ordered ZnS0.5Te0.5 (space group P3m1, #156), P3m1 site ordering, fraction of unlike pairs = 25% by PET-MAD-S 1.6 (machine-learned potential) -> volume per atom 23.9 Å^3/atom